Calculated properties

Compound; System; Theory; Remark; Energy of the final state relative to the neutral site alone and H2O in the gas [eV]
a regular Al-O bond near the interface of Al2O3 on Ge(001); 0.9 Å into the amorphous Al2O3 from interface 1, the upper (001) face of Ge against Al2O3, total charge 0, reaction: Al-O + H2O → Al-OH + H-O; HISS; "one path at one site in one model; an end point may not be fully relaxed; the end is hardly a minimum; not checked against measurements"; 0.22